Simulation summary

According to r²SCAN, rhombohedral Al1 Fe4 Si2 V1 [R-3m] has a formation energy of -0.36 eV per atom.

At the HSE06 level, cubic H6 Na1 Ru1 Y1 [F-43m] shows a computed least direct gap of 4.00 eV and a computed band gap with spin-orbit coupling of 3.87 eV.

According to r²SCAN, orthorhombic F5 Mg1 Rb1 Tl2 [Immm] has a nearest neighbours (Mg–F) of 1.96 Å, a nearest neighbours (Tl–F) of 2.74 Å and a nearest neighbours (Rb–F) of 2.98 Å.

According to r2SCAN+rVV10, tetragonal Ga2 Sn1 Te1 [I-42d] has an electron mass (in the ab plane) of 0.036 m_e and an electron mass (along c) of 0.033 m_e.

At the r2SCAN with spin–orbit coupling level, Li2YBiTe4 [P2/m] shows a valence spin splitting of 0.00 meV, a valence spin splitting coefficient α of 0.00 eV Å, a conduction spin splitting of 0.00 meV and a conduction spin splitting coefficient α of 0.00 eV Å.

At the r²SCAN level, hexagonal Fe6 Ge2 P1 [P-62m] shows a density of 7.88 g/cm³.

At the r2SCAN+U level, trigonal Br6 Mg1 Na1 U1 [P-31c] shows an electron effective mass of 4.00 electron masses.

At the r2SCAN+U level, orthorhombic F5 Fe1 Sr1 [Immm] shows a mean field temperature of 198 K, a Curie Weiss temperature of -204 K, a magnon bandwidth of 20 meV and a fastest magnon speed of 12 km/s.

At the r2SCAN+rVV10 level, monoclinic C10H18OS4 [P2_1] shows a mean Bader basin volume (C) of 8.5 Å³, a mean Bader basin volume (H) of 6.1 Å³, a mean Bader basin volume (O) of 17.4 Å³ and a mean Bader basin volume (S) of 26.7 Å³.

At the r2SCAN+rVV10 level, orthorhombic Rh2 Te2 Y5 [Cmce] shows a states at the Fermi level per eV per atom of its element (Y 4d) of 0.61, a states at the Fermi level per eV per atom of its element (Rh 4d) of 0.14, a states at the Fermi level per eV per atom of its element (Te 5s) of 0.006 and a states at the Fermi level per eV per atom of its element (Te 5p) of 0.074.

At the r²SCAN level, NbMn2P12 [C2/c] shows a gap slope with pressure of -16.7 meV/GPa, a computed gap slope with log volume of 2.33 eV, a computed least direct gap slope with log volume of 1.66 eV, a log moment slope with log volume of 4.64 and a hydrostatic bulk modulus of 139 GPa.

At the r²SCAN level, orthorhombic B1 Ir1 Rh1 [Fdd2] shows a volume of 12.0 Å³ per atom.

At the r²SCAN level, orthorhombic P3 Pd3 Sr2 [Immm] shows a permittivity at 633 nm (ε1) of 1.3 and a permittivity at 633 nm (ε2) of 9.9.

At the r²SCAN level, tetragonal Ca1 Rh3 Zr2 [P4/mmm] shows a states at the Fermi level per eV per atom of its element (Ca 3d) of 0.27, a states at the Fermi level per eV per atom of its element (Zr 4d) of 0.51 and a states at the Fermi level per eV per atom of its element (Rh 4d) of 0.40.

According to r²SCAN, monoclinic Ba3 Ni2 P4 [C2/m] has a states at the Fermi level of 0.42 per eV per atom.

According to r²SCAN, RaB2O4 [Pbcn] has a field gradient Vzz (Ra) of -12.7 ×10²¹ V/m², a field gradient's asymmetry (Ra) of 0.96, a field gradient Vzz (B) of 2.50 ×10²¹ V/m², a field gradient's asymmetry (B) of 0.54, a quadrupole coupling size (B) of 2.46 MHz and a highest NQR line (B) of 1.29 MHz.

According to r2SCAN+rVV10, monoclinic Mn2 Pa1 Se6 Tl3 [C2/m] has an electron density of states mass of 6.3 m_e, an effective density of conduction states at 300 K of 4e+20 per cm³, a distance to the next conduction band of its spin of 0.00 eV, a hole mass of 1.5 m_e, a hole density of states mass of 3.3 m_e and an effective density of valence states at 300 K of 1.5e+20 per cm³.

According to r²SCAN, monoclinic Ca2 Lu1 O6 Sb1 [C2/m] has a distance to the next valence band of 0.07 eV.

At the r2SCAN+rVV10 level, monoclinic La8 Sb3 Sn3 [C2] shows a magnetisation of 0.047 T and a spin polarisation at Fermi level of 4 %.

According to r²SCAN, SrPdCuSb2 [P4/nmm] has a bulk modulus of 74 GPa.

At the r²SCAN level, BaSb2O6 [Fddd] shows a hole mass (along b) of 2.5 m_e, a hole mass (along c) of 3.5 m_e and a hole mass (along a) of 3.7 m_e.

At the r2SCAN+U level, CaMn4Si5O15 [P-1] shows an elastic constant (C44) of 54.3 GPa, an elastic constant (C55) of 47.0 GPa, an elastic constant (C66) of 42.0 GPa, an elastic constant (C14) of 4.5 GPa, an elastic constant (C15) of 4.3 GPa and an elastic constant (C16) of 4.9 GPa.

According to r²SCAN, orthorhombic Cu5 Pd1 Sc6 [Cmmm] has a wavelength (dip in reflectance) of 470 nm and a reflectance (dip in reflectance) of 25 %.

According to r²SCAN, rhombohedral O24 P6 Sn5 [R-3] has a nearest neighbours (P–O) of 1.52 Å and a nearest neighbours (Sn–O) of 2.00 Å.